Crystal & Space group & Case & Method & Remark & Top optical phonon [cm-1] \\
\hline
Cs2LiSbI6 & #225 & under 3 GPa & r2SCAN meta-GGA & without LO-TO splitting & 253 \\